Computed values

Task: estimate the r²SCAN ΔSCF on r²SCAN+rVV10 geometries result for a surface Ru atom (bonded to H and 9 Ru; 1.2 Å below the adsorbate-free surface's top heavy atom) beside intact adsorbed SiMe4 on Ru(0001) with one hcp-bound O atom per four top-layer Ru atoms (2×2 periodicity) (0.99 nm⁻² coverage) (remark: its lab check passed, but had no case like this).
Answer: Ru 3d5/2 core-level binding energy (CLBE, Fermi-level reference, aligned to one measured peak) 279.58 eV, ruthenium 3d5/2 core-electron binding energy shift (ΔCEBE) from the same level in the substrate -0.42 eV, initial-state term of ΔE_B(Ru 3d5/2) relative to the substrate line -0.38 eV and final-state (screening) contribution to the Ru 3d5/2 binding energy shift from the substrate line -0.04 eV

Task: estimate the r²SCAN ΔSCF on r²SCAN+rVV10 geometries result for a surface Ru atom (bonded to 6 Al and 4 Ru, and to Cl and Al of the adsorbate; 0.1 Å above the adsorbate-free surface's top heavy atom) beside intact adsorbed AlMe2Cl on clean (110) surface of RuAl (1.00 nm⁻² coverage) (remark: its lab check passed, but had no case like this; its calibration, in a metal, may not carry over; at best metastable, as a reacted form is lower).
Answer: Ru 3d5/2 core-level binding energy (CLBE, Fermi-level reference, aligned to one measured peak) 278.79 eV